{"compound": "amorphous Tb0.8Si0.2O0.97N0.42 on monolayer MoS2", "method": "dielectric-dependent PBE0", "remark": "a learned potential made the glass; this method failed its lab check; 4f levels left out", "calculated insulator gap [eV]": 4.169}
{"compound": "ZnSSe (Se content 6.25%)/ZnSSe (Se content 25%) on ZnS0.9375Se0.0625(001)", "method": "HSE06 + SOC", "electron barrier from the first layer into the second [eV]": -0.043, "hole barrier from the first layer into the second [eV]": -0.219, "calculated first layer's gap [eV]": 3.275, "calculated second layer's gap [eV]": 3.013}
{"compound": "P63/mmc Ta4AlC3(0001) on I-42m Ag2ZnSnS4(001)", "method": "r²SCAN+rVV10 with HSE06 band edges", "remark": "this method failed a lab check: a barrier's change between two metals on one substrate", "electron barrier [eV]": -0.01, "hole barrier [eV]": 1.34}
{"compound": "Cu(100) [Fm-3m] deposited on MgSe(100) [Fm-3m]", "method": "r²SCAN+rVV10", "remark": "this method failed a lab check: work of separation", "work of separation [J/m²]": 1.03}
{"compound": "Te impurity in Au at T = 700 K", "method": "DFT (r2SCAN)", "free energy of segregation to grain boundaries [eV]": -0.392, "segregation energy at the deepest site [eV]": -0.714, "volume added per dissolved atom [Å³]": 9.520}
{"compound": "NbIr(101) [P4/mmm] deposited on AlGa3N4(010) [Cm] [wurtzite (11-20)]", "method": "r²SCAN+rVV10", "remark": "this method failed a lab check: work of separation", "work of separation [J/m²]": 3.00}
{"compound": "GeS(001) [Pnma] grown on Si(100) [Fd-3m]", "method": "r²SCAN+rVV10 with HSE06 band edges", "valence offset (film less substrate) [eV]": 0.19, "conduction offset (film less substrate) [eV]": 0.76}
{"compound": "La3TaO7(100) [Cmcm] grown on Sr2ZnN2(001) [I4/mmm]", "method": "r²SCAN+rVV10 with HSE06 band edges", "valence offset (film less substrate) [eV]": -2.25, "conduction offset (film less substrate) [eV]": 1.05}